Computed values

Compound, System, Functional, Remark, Mixing energy relative to isostructural Ta3CrSe8 and Ta3CrTe8 sheets [meV atom⁻¹]
Ta3CrTe4Se4, freestanding sheet, PW91, not the ground state; doubtful: it includes the strain energy of another functional's geometry, 10.38